When a (0001) film of AuCu2Sn4 (about 9 Å thick (on the ordered crystal's own axes), with Pb for the outermost Sn) is calculated with DFT (PBEsol), the density of states within about 0.2 eV of the Fermi level is 0.468 states/eV per atom.
When a ZnCuAs(0001) slab (P3̄m1) (21.6 Å thick film) is calculated with WC, the density of states within about 0.2 eV of the Fermi level is 0.413 states/eV per atom.
We ran DFT (PBEsol) on an AlZr₄(001) slab (I4/m) (8.5 Å thick film) and found that its density of states within about 0.2 eV of the Fermi level is 1.242 states/eV per atom.
We ran HISS on a Zn₃CrZr₄(110) slab (P4/mmm) (11.6 Å thick film) and found that its density of states within about 0.2 eV of the Fermi level is 0.284 states/eV per atom, its spin polarisation near the Fermi level is -36.66 % and its largest spin moment on one atom is 3.735 μB.
When the (100) surface of USbS (P4/nmm) (4.0 Å film) is calculated with DFT (PBEsol), the density of states within about 0.2 eV of the Fermi level is 2.051 states/eV per atom, the spin polarisation near the Fermi level is 87.26 % and the largest spin moment on one atom is 2.178 μB.
When a CoTiP(001) slab (Pnma) (13.5 Å thick film) is calculated with HISS, the density of states within about 0.2 eV of the Fermi level is 0.166 states/eV per atom.
When a Zn₂RuSi(101̄0) slab (P6₃/mmc) (6.9 Å thick film) is calculated with r²SCAN+SOC (remark: doubtful), the density of states within about 0.2 eV of the Fermi level is 0.440 states/eV per atom.
We ran HSE06 hybrid DFT on the (110) surface of MgPtPdAl (F-43m) (13.1 Å film) and found that its density of states within about 0.2 eV of the Fermi level is 0.349 states/eV per atom.
We ran HISS on GaTi₃ (Pm3̄m) and found that its density of states within about 0.2 eV of the Fermi level is 0.716 states/eV per atom.
We ran r²SCAN+SOC on NbScGe (P4/nmm) and found that its density of states within about 0.2 eV of the Fermi level is 0.956 states/eV per atom.
We ran HSE06 hybrid DFT on a NbGe(001) slab (P2₁3) (7.6 Å thick film) and found that its density of states within about 0.2 eV of the Fermi level is 0.445 states/eV per atom.
We ran optPBE-vdW on a Ni₅Pd₂Pt₂(001) slab (C2/m) (11.0 Å thick film) and found that its density of states within about 0.2 eV of the Fermi level is 1.542 states/eV per atom, its spin polarisation near the Fermi level is -66.61 % and its largest spin moment on one atom is 0.777 μB.
When a (110) film of BaZn (about 11 Å thick, with La for the outermost Ba) is calculated with DFT (PBEsol), the density of states within about 0.2 eV of the Fermi level is 0.912 states/eV per atom.
When PtNi2 (Cmcm) is calculated with r²SCAN+rVV10, the density of states within about 0.2 eV of the Fermi level is 1.113 states/eV per atom, the spin polarisation near the Fermi level is -76.02 % and the largest spin moment on one atom is 0.894 μB.
We ran r2SCAN meta-GGA on a Ni₂Ti₆N(100) slab (C2/m) (15.1 Å thick film) and found that its density of states within about 0.2 eV of the Fermi level is 1.030 states/eV per atom.
We ran HSE06 hybrid DFT on a slab cut parallel to the (001) plane of Al₃Fe₄ (~10 Å thick ({100} of the parent cubic lattice)) and found that its density of states within about 0.2 eV of the Fermi level is 0.282 states/eV per atom, its spin polarisation near the Fermi level is -12.39 % and its largest spin moment on one atom is 2.837 μB.
We ran DFT (PBEsol) on a uranium borocarbide(100) slab (Cmcm) (5.4 Å thick film) and found that its density of states within about 0.2 eV of the Fermi level is 1.391 states/eV per atom.
We ran DFT (PBEsol) on a copper germanide(311) slab (Pm3̄m) (6.6 Å thick film) and found that its density of states within about 0.2 eV of the Fermi level is 0.354 states/eV per atom.
We ran DFT-LDA on the (11-20) surface of PdNi3 (R-3m) (6.4 Å film) and found that its density of states within about 0.2 eV of the Fermi level is 1.807 states/eV per atom, its spin polarisation near the Fermi level is -75.90 % and its largest spin moment on one atom is 0.809 μB.
When an Al₂Rh₂Ca(100) slab (P4/mbm) (3.7 Å thick film) is calculated with DFT (PBEsol), the density of states within about 0.2 eV of the Fermi level is 0.723 states/eV per atom.
We ran DFT (PBEsol) on an In₂RhIr(110) slab (Fm3̄m) (9.1 Å thick film) (remark: doubtful) and found that its density of states within about 0.2 eV of the Fermi level is 0.518 states/eV per atom.
We ran HISS on a (110) film of MgIr8 (about 12 Å thick ({100} on the underlying cubic axes), with Pt for the outermost Ir) and found that its density of states within about 0.2 eV of the Fermi level is 0.724 states/eV per atom.
When PrKO₂ (R3̄m) is calculated with r2SCAN meta-GGA, the density of states within about 0.2 eV of the Fermi level is 1.266 states/eV per atom, the mean Fermi velocity is 0.463 10⁵ m/s, the spin polarisation near the Fermi level is 100 % and the largest spin moment on one atom is 1.841 μB.
We ran BEEF-vdW on MnTiS₄ (P2/m) and found that its density of states within about 0.2 eV of the Fermi level is 0.168 states/eV per atom, its spin polarisation near the Fermi level is -33.62 % and its largest spin moment on one atom is 2.863 μB.
We ran DFT (PBEsol) on a SnAu₂Mg₄(0001) slab (R3̄m) (7.7 Å thick film) and found that its density of states within about 0.2 eV of the Fermi level is 0.316 states/eV per atom.
We ran DFT-LDA on a Ni₅Co(110) slab (P4/mmm) (6.9 Å thick film) and found that its density of states within about 0.2 eV of the Fermi level is 1.570 states/eV per atom, its spin polarisation near the Fermi level is -80.26 % and its largest spin moment on one atom is 1.802 μB.
When MnCo4 (I4/m) is calculated with r2SCAN meta-GGA, the density of states within about 0.2 eV of the Fermi level is 0.673 states/eV per atom, the spin polarisation near the Fermi level is -57.76 % and the largest spin moment on one atom is 3.490 μB.
When an Al₄Ni(110) slab (I4/mmm) (7.8 Å thick film) is calculated with HSE06 hybrid DFT (remark: doubtful), the density of states within about 0.2 eV of the Fermi level is 0.469 states/eV per atom.
We ran HISS on a Bi₂SnIn₂Ca(110) slab (Pmc2₁) (12.7 Å thick film) and found that its density of states within about 0.2 eV of the Fermi level is 0.263 states/eV per atom.
We ran WC on YAgCuIn (F-43m) and found that its density of states within about 0.2 eV of the Fermi level is 0.358 states/eV per atom and its mean Fermi velocity is 6.956 10⁵ m/s.
When a Zn₄AgAu₂(101̄1) slab (R3̄m) (7.4 Å thick film) is calculated with r²SCAN+SOC, the density of states within about 0.2 eV of the Fermi level is 0.303 states/eV per atom.
When the (10-10) surface of La6AlSb2 (P-62m) (7.3 Å film) is calculated with HSE06 hybrid DFT, the density of states within about 0.2 eV of the Fermi level is 1.488 states/eV per atom.